Q: What does transition-state theory on ωB97M-V//r2SCAN+rVV10 give for the reaction O-H* + MoO2Cl2 → O-MoO2Cl* + HCl at a full inhibitor layer of pivalic acid (bound by tBuCOOH + OH* → C5H9O2* + H2O; 2.8 per nm²) on amorphous SiO2 with 4.1 OH per nm² (1.45 nm² cell, gas at 10 Pa) (remark: not checked against measurements; one patch of a glass that a learned potential made; the slab has a lower form; with estimated vibrations)?
A: The Arrhenius activation energy of the reaction from the adsorbed state (400 °C) is 0.73 eV, the log10 of the rate constant of the reaction from the adsorbed state in s⁻¹ (400 °C) is 7.8, the log10 of the reverse rate constant in s⁻¹ (400 °C) is 10.8 and the log10 of the reaction probability per collision (400 °C) is -4.7.

Task: estimate the transition-state theory on optB88-vdW//r2SCAN+rVV10 result for the reaction aniline → NHPh* + H* (by N-H scission, opening one of the surface's Si-N bonds) on a-Si₃N₄ with 4.3 F/nm² and 4.3 NH/nm² (10 Pa gas pressure, 1.16 nm² cell) (remark: r2SCAN+rVV10 missed its lab check on sticking probabilities; its edge-sharing tetrahedra may be unusually reactive; one patch of a glass that a learned potential made; the slab has a lower form).
Answer: Arrhenius activation energy of the reaction from the adsorbed state (250 °C) 1.10 eV, log10 of the rate constant of the reaction from the adsorbed state in s⁻¹ (250 °C) 2.3, log10 of the reverse rate constant in s⁻¹ (250 °C) -1.1 and log10 of the forward rate per site in s⁻¹, ignoring the reverse reaction (250 °C) -3.5